Simulation summary

With r2SCAN, we obtain for an O atom (bonded to 2 Ga and 1 Zn; 3.45 Å from the defect) at an O vacancy (charge 0; the missing O was bonded to 1 In and 3 Zn; nearest metals In at 1.5 Å, Zn at 2.0 Å, Zn at 2.1 Å, Zn at 2.2 Å and Ga at 3.9 Å) in amorphous InGaZnO4 (remark: not checked against measurements; a learned potential made the glass; with the core hole its sign may differ) an initial-state O 1s core-level shift (CLS) from the mean O binding energy in the defect-free film of 0.24 eV and an initial-state chemical shift of the O 1s XPS binding energy from the same atom's defect-free value of 0.11 eV.
With r2SCAN, we obtain for an O atom (bonded to 1 Ga and 2 Zn; 2.88 Å from the defect) at an O vacancy holding two H (charge 0; as two H on metals; the missing O was bonded to 4 Zn; nearest metals Zn at 1.9 Å, Zn at 2.0 Å, Zn at 2.1 Å, Zn at 2.1 Å and Zn at 3.7 Å) in amorphous InGaZnO_x (In/Ga/Zn molar ratio 1/1/4) (remark: not checked against measurements; a learned potential made the glass; includes a lasting rearrangement of the glass; with the core hole its sign may differ) an initial-state O 1s core-level shift (CLS) from the mean O binding energy in the defect-free film of -0.10 eV and an initial-state chemical shift of the O 1s XPS binding energy from the same atom's defect-free value of 0.05 eV.
With r2SCAN, we obtain for an O atom (bonded to 3 Ga; 2.80 Å from the defect) at an O vacancy holding two H (charge +2; as one H on metal and a hydroxyl; the missing O was bonded to 2 Ga and 2 Zn; nearest metals Ga at 1.8 Å, Zn at 2.2 Å, Ga at 2.3 Å, Zn at 2.5 Å and Ga at 3.2 Å) in amorphous gallium zinc oxide with an atomic Ga:Zn ratio of 5:1 (remark: not checked against measurements; a learned potential made the glass; without the cell's charged background, about 0.2 eV higher per unit of positive charge; with the core hole its sign may differ) an initial-state O 1s core-level shift (CLS) from the mean O binding energy in the defect-free film of 0.38 eV and an initial-state chemical shift of the O 1s XPS binding energy from the same atom's defect-free value of 0.38 eV.
Calculations on an O atom (bonded to 1 In, 1 Ga and 2 Zn; 2.89 Å from the defect) at an O vacancy holding one H (charge +1; as H on metal; the missing O was bonded to 2 In, 1 Ga and 1 Zn; nearest metals Zn at 2.0 Å, In at 2.1 Å, Ga at 2.3 Å, In at 2.5 Å and Zn at 3.2 Å) in amorphous In-Ga-Zn oxide (In:Ga:Zn = 3:1:2) with r2SCAN (remark: not checked against measurements; a learned potential made the glass; without the cell's charged background, about 0.2 eV higher per unit of positive charge; with the core hole its sign may differ) yield an initial-state O 1s core-level shift (CLS) from the mean O binding energy in the defect-free film of 0.87 eV and an initial-state chemical shift of the O 1s XPS binding energy from the same atom's defect-free value of 0.12 eV.
Calculations on an O atom (bonded to 1 In and 2 Zn; 3.44 Å from the defect) at an O vacancy (charge 0; the missing O was bonded to 2 In and 2 Zn; nearest metals In at 1.5 Å, Zn at 1.9 Å, In at 2.6 Å, Zn at 3.0 Å and Zn at 3.0 Å) in amorphous indium zinc oxide with an atomic In:Zn ratio of 1:2 with r2SCAN (remark: not checked against measurements; a learned potential made the glass; with the core hole its sign may differ) yield an initial-state O 1s core-level shift (CLS) from the mean O binding energy in the defect-free film of 0.28 eV and an initial-state chemical shift of the O 1s XPS binding energy from the same atom's defect-free value of 0.08 eV.
Calculations on interstitial H (charge -1; with two electrons trapped on metals) in amorphous In-Ga-Zn oxide (In:Ga:Zn = 5:1:6) with r2SCAN (remark: not checked against measurements; a learned potential made the glass; without the cell's charged background, about 0.2 eV higher per unit of positive charge; with the core hole its sign may differ; most sites may ionize in a larger cell; some sites aren't minima in HSE06; most sites include a lasting rearrangement of the glass; most sites are probably less stable than at charge +1) yield an initial-state O 1s core-electron binding energy shift (ΔCEBE) from the same atoms in the defect-free host, averaged over non-hydroxyl O within 4 Å of the defect, mean of 16 sites sampled of -0.06 eV, an initial-state ΔEB(O 1s) (mean for non-hydroxyl O within 4 Å of the defect, referenced to the same atoms in the defect-free cell, lowest of 16 sites) of -0.18 eV and a ΔBE(O 1s) (initial state, with defect minus without for the same atoms, mean over non-OH O at r ≤ 4 Å from the defect, max over 16 sites) of 0.10 eV.
Calculations on an O atom (bonded to 3 In and 1 Zn; 3.67 Å from the defect) at an O vacancy holding one H (charge +1; as H on metal; the missing O was bonded to 2 In and 2 Zn; nearest metals Zn at 2.0 Å, In at 2.1 Å, In at 2.4 Å, Zn at 2.6 Å and Zn at 3.1 Å) in amorphous In-Ga-Zn oxide (In:Ga:Zn = 3:1:1) with r2SCAN (remark: not checked against measurements; a learned potential made the glass; without the cell's charged background, about 0.2 eV higher per unit of positive charge; with the core hole its sign may differ) yield an initial-state O 1s core-level shift (CLS) from the mean O binding energy in the defect-free film of -0.16 eV and an initial-state chemical shift of the O 1s XPS binding energy from the same atom's defect-free value of 0.16 eV.
Calculations on an O atom (bonded to 3 In; 3.34 Å from the defect) at an O vacancy (charge 0; the missing O was bonded to 4 In; nearest metals In at 1.7 Å, In at 1.9 Å, In at 2.1 Å, In at 2.6 Å and Zn at 3.2 Å) in amorphous InGaZnO_x (In/Ga/Zn molar ratio 5/1/3) with r2SCAN (remark: not checked against measurements; a learned potential made the glass; it may ionize in a larger cell; with the core hole its sign may differ) yield an initial-state O 1s core-level shift (CLS) from the mean O binding energy in the defect-free film of -0.45 eV and an initial-state chemical shift of the O 1s XPS binding energy from the same atom's defect-free value of -0.08 eV.
Calculations on an O atom (bonded to 3 Ga; 2.64 Å from the defect) at interstitial H (charge -1; as H on metal; nearest metals Ga at 1.6 Å, Ga at 2.0 Å, Ga at 2.4 Å, In at 3.1 Å and Ga at 3.2 Å) in amorphous indium gallium oxide with an atomic In:Ga ratio of 1:5 with r2SCAN (remark: not checked against measurements; a learned potential made the glass; usually not the lowest form at this charge; without the cell's charged background, about 0.2 eV higher per unit of positive charge; with the core hole its sign may differ) yield an initial-state O 1s core-level shift (CLS) from the mean O binding energy in the defect-free film of 0.01 eV and an initial-state chemical shift of the O 1s XPS binding energy from the same atom's defect-free value of -0.04 eV.
With r2SCAN, we obtain for an O atom (bonded to 2 In and 1 Ga; 3.15 Å from the defect) at interstitial H (charge -1; as H on metal; nearest metals Ga at 1.6 Å, Zn at 2.4 Å, In at 2.7 Å, In at 3.3 Å and In at 3.3 Å) in amorphous InGaZnO_x (In/Ga/Zn molar ratio 2/1/1) (remark: not checked against measurements; a learned potential made the glass; usually not the lowest form at this charge; without the cell's charged background, about 0.2 eV higher per unit of positive charge; with the core hole its sign may differ) an initial-state O 1s core-level shift (CLS) from the mean O binding energy in the defect-free film of -0.27 eV and an initial-state chemical shift of the O 1s XPS binding energy from the same atom's defect-free value of -0.09 eV.
With r2SCAN, we obtain for an O atom (bonded to 1 Ga and 3 Zn; 3.04 Å from the defect) at an O vacancy holding one H (charge +1; as H on metal; the missing O was bonded to 2 Ga and 2 Zn; nearest metals Ga at 1.9 Å, Zn at 2.1 Å, Zn at 2.5 Å, Ga at 3.0 Å and Zn at 3.1 Å) in amorphous In-Ga-Zn oxide (In:Ga:Zn = 1:3:6) (remark: not checked against measurements; a learned potential made the glass; without the cell's charged background, about 0.2 eV higher per unit of positive charge; with the core hole its sign may differ) an initial-state O 1s core-level shift (CLS) from the mean O binding energy in the defect-free film of -0.04 eV and an initial-state chemical shift of the O 1s XPS binding energy from the same atom's defect-free value of -0.22 eV.
With r2SCAN, we obtain for an O atom (bonded to 1 In, 1 Ga and 1 Zn; 3.19 Å from the defect) at an O vacancy (charge +2; the missing O was bonded to 1 In and 2 Ga; nearest metals In at 2.2 Å, Ga at 3.0 Å, Ga at 3.0 Å, Zn at 3.1 Å and Ga at 3.4 Å) in amorphous InGaZnO_x (In/Ga/Zn molar ratio 1/1/2) (remark: not checked against measurements; a learned potential made the glass; without the cell's charged background, about 0.2 eV higher per unit of positive charge; with the core hole its sign may differ) an initial-state O 1s core-level shift (CLS) from the mean O binding energy in the defect-free film of -0.19 eV and an initial-state chemical shift of the O 1s XPS binding energy from the same atom's defect-free value of 0.33 eV.